{"compound": "Zr at the Σ9 (221)[1-10] symmetric tilt grain boundary in fcc Cu", "system": "substituting on the most compressed Cu site, one solute atom per 0.77 nm²", "method": "r²SCAN", "remark": "this method missed its lab check", "dopant or impurity segregation energy, bulk Cu substitutional site as zero (negative if trapped) [eV]": -0.03}